Calculated properties

Ba2Rh3IrSn4 in No. 115, neutral point defect V_Rh (4-fold site), supercell of 30 atoms / r2SCAN+SOC / near-Fermi-level density of states (DOS, window half-width ≈ 0.4 eV): 0.582 states/eV per atom